Computed values

zinc-blende GaAs (space group F-43m), Ga on As's site next to interstitial H, charge 0, spin 1/2, about Cs symmetry, nucleus: Ga with 4 As at 2.45 to 2.46 Å, 6.08 Å from the atom with the most spin
functional: r²SCAN on HSE06 geometries
remark: the isotropic part lacks core polarization; in a test radical the isotropic part was over 25% off the all-electron value
isotropic hf interaction constant a of ⁶⁹Ga: 34.3 MHz
⁶⁹Ga anisotropic hyperfine parameter b (A∥ = a + 2b): 7.62 MHz

wurtzite GaN (space group P63mc), Fe on Ga's site next to Zn on Ga's site, charge -1, spin 5/2, about Cs symmetry, nucleus: Ga with 4 N at 1.94 to 1.95 Å, 3.19 Å from the atom with the most spin, mean of 2 alike, the higher in isotropic coupling's size of 2 such
functional: PBEsol on HSE06 geometries
remark: the isotropic part lacks core polarization
isotropic hf interaction constant a of ⁶⁹Ga: 10.4 MHz
⁶⁹Ga anisotropic hyperfine parameter b (A∥ = a + 2b): 1.10 MHz

β-Ga2O3 (space group C2/m), F_O–Fe_Ga pair, charge 0, spin 2, on the O site with 3 Ga at a mean 1.91 Å and the Ga site with 6 O at a mean 2.00 Å, about C1 symmetry, nucleus: Ga with 4 O at 1.81 to 1.86 Å, 3.37 Å from the atom with the most spin
functional: PBEsol on HSE06 geometries
remark: the isotropic part lacks core polarization
isotropic hf interaction constant a of ⁶⁹Ga: 12.4 MHz
⁶⁹Ga anisotropic hyperfine parameter b (A∥ = a + 2b): 0.84 MHz

3C-GaP, Mg_Ga–V_P pair, charge +1, spin 1/2, about C3v symmetry, nucleus: Ga with 3 P at 2.32 Å, with the most spin, mean of 3 alike
functional: PBEsol on HSE06 geometries
remark: this charge is never the stable one; the isotropic part lacks core polarization
isotropic hf interaction constant a of ⁶⁹Ga: 44.7 MHz
⁶⁹Ga anisotropic hyperfine parameter b (A∥ = a + 2b): 30.1 MHz